Calculated properties

Within transition-state theory on r²SCAN+rVV10 with PBEsol's prefactor, the Bi monomer at an A step (square microfacet) on Pt(111) (remark: this method missed its lab check on barriers; the slab's magnetism may be an artefact) is found to have a rate per path of hopping on the terrace (25 °C) of 1.2e+08 s⁻¹, a rate per path of hopping on the terrace (100 °C) of 8.2e+08 s⁻¹, a rate per path of hopping on the terrace (250 °C) of 7.3e+09 s⁻¹ and a rate per path of hopping on the terrace (400 °C) of 2.4e+10 s⁻¹. Within transition-state theory on PBEsol with r²SCAN+rVV10's prefactor, a Rh monomer at a close-packed step on Ag(100) (remark: the same calculation in r2SCAN+rVV10 missed its lab check on barriers; the adatom is metastable, as it's lower once it enters or rearranges the surface) is found to have a rate per path of hopping on the terrace (25 °C) of 1.5e-06 s⁻¹, a rate per path of hopping on the terrace (100 °C) of 0.0073 s⁻¹, a rate per path of hopping on the terrace (250 °C) of 120 s⁻¹ and a rate per path of hopping on the terrace (400 °C) of 27000 s⁻¹. the Cu monomer at an A step (square microfacet) on Hf(0001) was studied in transition-state theory on RPBE with PBEsol's prefactor (remark: the same calculation in r2SCAN+rVV10 missed its lab check on barriers; the slab's magnetism may be an artefact; only a scale, as the barrier is under 3 kT), where its rate per path of hopping on the terrace (400 °C) equals 1.4e+11 s⁻¹. Within transition-state theory on PBEsol, the Sn monomer at an A step (square microfacet) on Pd(111) (remark: the same calculation in r2SCAN+rVV10 missed its lab check on barriers) is found to have a rate per path of hopping on the terrace (25 °C) of 1.6e+10 s⁻¹ and a rate per path of hopping on the terrace (100 °C) of 4.2e+10 s⁻¹.